DFT results

bare a-InGaZnO$_4$ surface, Si atom (in C6H16NSi; bonded to 2 H and N, and to O of the surface) of reacted SiH3(NiPr2) (split into C6H16NSi (on Ga and O) and H (on Zn)), coverage 0.86 × 10¹⁴ cm⁻² by r²SCAN+rVV10 (remark: one small patch, and a learned potential made the glass; other products may be lower) -> shortest Si–H bond 1.47 angstrom, d$_{max}$(Si–H) 1.48 angstrom, Si–N bond length 1.85 angstrom, Si–O bond length to the surface 1.60 angstrom, perpendicular height above the outermost heavy atom of the adsorbate-free substrate 1.1 angstrom
a single F adatom on bare AlN(10-10) by r²SCAN+rVV10 (remark: this method missed its lab check on barriers) -> hopping barrier along the easiest diffusion direction 0.615 eV, hopping diffusion barrier E$_{hop}$ along the next-easiest direction after the easiest 3.163 eV
the reaction Al(CH3)ClF* → Al(CH3)Cl* + F* on Al-terminated Al3Ta(110) by r²SCAN+rVV10//rev-vdW-DF2 (remark: this method puts whole depositions too far uphill) -> energy change of the surface reaction, each species adsorbed on its own 0.80 eV
Si–O bond cleavage in the silicon oxynitride cluster model Si(NH$_2$)$_3$-OSiH$_3$ by HF$_2$⁻ in aqueous solution, 3 additional explicit water molecules, 1 M etchant, associative mechanism by PBE0-D3(BJ)/SMD//B3LYP-D4 (remark: this method missed its lab check) -> Gibbs free energy of the product complex relative to the separated reactants at 25 °C -9.5 kJ mol⁻¹
hexagonal Ti (space group No. 194), neutral Ti vacancy by PBEsol on rescaled r²SCAN geometries (remark: not checked against measurements) -> defect formation energy 2.2 eV; vs experiment: Ti (β (bcc), Im-3m): vacancy formation energy 1.55 eV
[NbF$_5$(H$_2$O)$_2$] in aqueous solution, spin singlet, pentagonal-bipyramidal coordination by ωB97M-V/SMD//B3LYP-D4 with no outer waters -> IAO charge on Nb 2.15 e, mean q$_{IAO}$ per F ligand -0.52 e, mean q$_{IAO}$ per H₂O ligand 0.22 e, IAO charge on the most positive H 0.447 e
C interstitial at the asymmetric Σ75 (3 -4 0)/(2 -11 10) grain boundary in bcc W (52.2°), number 122 of 135 candidate sites, most stable first, ranked by a machine-learned force field, solute areal density 0.66 nm⁻² by r2SCAN meta-GGA (remark: not checked against measurements) -> E$_{seg}$ relative to the most stable site in bulk W (negative if bound) -0.36 eV
reaction CCH$_2$CH$_2$C* + O* → CCH$_2$CHC* + OH* on the Ir(211) surface by harmonic transition-state theory on r²SCAN+rVV10//rev-vdW-DF2 (remark: the same calculation in rev-vdW-DF2 missed its lab check on barriers) -> log₁₀(k$_1$/s⁻¹), forward step, per site with θ = 1 for each adsorbed reactant, T = 200 °C -0.2, log₁₀(k$_1$/s⁻¹), forward step, per site with θ = 1 for each adsorbed reactant, T = 300 °C 2.2, log₁₀(k$_1$/s⁻¹), forward step, per site with θ = 1 for each adsorbed reactant, T = 400 °C 3.8, log10 k$_b$ (s⁻¹ per site, unit coverages) at 300 °C 3.0